First-principles data

| Formula | System | Theory | Remark | Electron-impact total ionization cross section (TICS) at 50 eV [Å²] | Electron-impact total ionization cross section (TICS) at 70 eV [Å²] | Electron-impact total ionization cross section (TICS) at 100 eV [Å²] | Electron-impact total ionization cross section (TICS) at 200 eV [Å²] | Electron-impact total ionization cross section (TICS) at 500 eV [Å²] | Electron-impact total ionization cross section (TICS) at 1000 eV [Å²] |
|---|---|---|---|---|---|---|---|---|---|
| gaseous GeMe2Et | name: ethyldimethylgermanium | binary-encounter-Bethe (BEB) theory on G0W0 levels//ωB97X-D3(BJ) | not checked against measurements | 16.4 | 16.9 | 16.0 | 12.2 | 6.96 | 4.17 |
| gaseous In(OiPr)2 | name: diisopropoxoindium | binary-encounter-Bethe (BEB) theory on G0W0 levels//ωB97X-D3(BJ) | not checked against measurements | 24.1 | 25.8 | 25.4 | 20.6 | 12.4 | 7.60 |
| gaseous Mo(PMe3)2 | name: bis(trimethylphosphine)molybdenum | binary-encounter-Bethe (BEB) theory on G0W0 levels//ωB97X-D3(BJ) | not checked against measurements | 40.4 | 40.4 | 37.6 | 28.3 | 15.9 | 9.50 |
| gaseous MnCp(CO)2(PH3) | name: dicarbonyl(cyclopentadienyl)(phosphine)manganese | binary-encounter-Bethe (BEB) theory on G0W0 levels//ωB97X-D3(BJ) | not checked against measurements | 25.3 | 27.1 | 26.9 | 22.1 | 13.4 | 8.22 |